DFT results

With DFT-r2SCAN, we obtain for the Fe2Pt (112) surface [I4_1/amd] a surface energy of 2.13 J/m2.
With DFT-r2SCAN, we obtain for the La2AgSe (111) surface [Cmcm] a surface energy of 0.69 J/m2.
Calculations on the Y2Co3Si (0001) surface [R-3m] with DFT-r2SCAN yield a surface energy of 1.21 J/m2.
Calculations on the Ni5B2 (100) surface [C2/c] (no spin) with RPBE yield a surface energy of 2.19 J/m2.